DFT results

At the r²SCAN level, a neutral Zn vacancy in Mg4CdZnO6 in C2/m (48-atom cell, from the pure elements) shows a defect formation energy of 5.2 eV.
According to r²SCAN, a neutral F interstitial in RbBeCl3 in Cmc21 (30-atom cell, from the pure elements) has a defect formation energy of -1.3 eV.
At the r²SCAN level, a neutral gallium antisite on the antimony site (Ga(Sb)) (site 2 of 7) in GaAl6Sb7 in R3m, No. 160 (42-atom cell, from the pure elements) (remark: doubtful) shows a defect formation energy of 2.2 eV.
At the OFR2 level, a neutral vacancy on the hafnium sublattice (V(Hf)) in Hf2PtS6 in P-3m1, No. 164 (36-atom cell, from the pure elements) (remark: doubtful: it includes the strain energy of another functional's geometry) shows a defect formation energy of 9.1 eV.
According to r2SCAN+rVV10, a neutral vacancy on the vanadium sublattice (v(V)) in Tl2VF6 in Fm-3m, No. 225 (36-atom cell, from the pure elements) (remark: doubtful: the reference from which the result counts may be unsound) has a defect formation energy of 10.0 eV.
At the PET-OMAD-S (machine-learned potential) level, a neutral niobium antisite on the magnesium site (Nb(Mg)) in MgNb2Ir3 in P4/mmm, No. 123 (24-atom cell, from the pure elements) shows a defect formation energy of -0.4 eV.
According to r2SCAN+D3(BJ), a neutral vacancy on the mercury sublattice (V(Hg)) (site 2 of 3) in Hg3Zn2SeTe4 in Imm2, No. 44 (30-atom cell, from the pure elements) has a defect formation energy of 1.7 eV.
According to DFT-LDA, a neutral hydrogen interstitial (H(i)) in Sr2PtH6 in Cmce, No. 64 (36-atom cell, from the pure elements) (remark: doubtful: it includes the strain energy of another functional's geometry) has a defect formation energy of 0.6 eV.
At the GGA-PBEsol level, a neutral vacancy on the oxygen sublattice (V(O)) (next to 2 Fe and 2 Ni) in inverse spinel nickel ferrite in Imma, No. 74 (28-atom cell, from the pure elements) (remark: doubtful) shows a defect formation energy of 3.5 eV.
According to GGA-PBEsol, a neutral B vacancy (site 3 of 3) in HfFeB4 in Cmmm (24-atom cell, from the pure elements) has a defect formation energy of 2.0 eV.
According to DFT-LDA, a neutral vacancy on the gallium sublattice (V(Ga)) in Sc2Ga2Al in P4/mbm, No. 127 (30-atom cell, from the pure elements) (remark: doubtful: it includes the strain energy of another functional's geometry) has a defect formation energy of 2.0 eV.
According to PET-OMat-S (machine-learned potential), a neutral germanium antisite on the nickel site (Ge(Ni)) (11-fold site) in HfNi3Ge2 in P63/mmc, No. 194 (36-atom cell, from the pure elements) has a defect formation energy of 1.7 eV.
According to r2SCAN+SOC, a neutral zinc antisite on the titanium site (Zn(Ti)) (site 2 of 5) in Ti12ZnGa3 in P4/mmm, No. 123 (32-atom cell, from the pure elements) has a defect formation energy of -0.1 eV.
According to SevenNet-0 (machine-learned potential), a neutral copper antisite on the aluminum site (Cu(Al)) in Zr3PdCu2Al3 in P31m, No. 157 (27-atom cell, from the pure elements) has a defect formation energy of 1.1 eV.
According to HSE, a neutral aluminum antisite on the platinum site (Al(Pt)) in Co2PtNiAl4 in R-3m, No. 166 (32-atom cell, from the pure elements) (remark: doubtful: it includes the strain energy of another functional's geometry) has a defect formation energy of 3.5 eV.
At the r2SCAN+SOC level, a neutral S vacancy (site 1 of 2) in La5AgS8 in I-4 (28-atom cell, from the pure elements) shows a defect formation energy of 3.2 eV.
According to MACE-MPA-0 (machine-learned potential), a neutral Mn-on-Au antisite (site 1 of 4) in Mn2Au9Ag in P4/mmm (24-atom cell, from the pure elements) (remark: not the ground state) has a defect formation energy of 0.0 eV.
At the r²SCAN level, a neutral vacancy on the cobalt sublattice (V(Co)) in Fe2CoSnN in P4/mmm, No. 123 (30-atom cell, from the pure elements) shows a defect formation energy of -0.5 eV.
According to r2SCAN+SOC, a neutral vacancy on the zinc sublattice (V(Zn)) (site 1 of 4) in Cd2Zn4SeTe5 in P1, No. 1 (24-atom cell, from the pure elements) (remark: doubtful: it includes the strain energy of another functional's geometry) has a defect formation energy of 2.4 eV.
According to SevenNet-0 (machine-learned potential), a neutral vacancy on the gallium sublattice (V(Ga)) (4-fold site) in Sr2Pt4Ga3As in C222, No. 21 (30-atom cell, from the pure elements) (remark: doubtful: it relaxed to a cell whose proportions differ from the given one's by over 8%) has a defect formation energy of 0.9 eV.
At the r²SCAN level, a neutral vacancy on the tin sublattice (V(Sn)) (next to 6 Ni) in Ni3InSn5 in P6/mmm, No. 191 (27-atom cell, from the pure elements) shows a defect formation energy of 2.1 eV.
According to MACE-MPA-0 (machine-learned potential), a neutral indium antisite on the zinc site (In(Zn)) in CaZnIn in Pnma, No. 62 (24-atom cell, from the pure elements) has a defect formation energy of -0.1 eV.
According to MACE-MPA-0 (machine-learned potential), a neutral copper antisite on the platinum site (Cu(Pt)) in RhPt2Cu5 in I4/mmm, No. 139 (32-atom cell, from the pure elements) has a defect formation energy of 0.3 eV.
According to r2SCAN+SOC, a neutral aluminum antisite on the tantalum site (Al(Ta)) in TaCu2Al in P4mm, No. 99 (32-atom cell, from the pure elements) has a defect formation energy of 0.1 eV.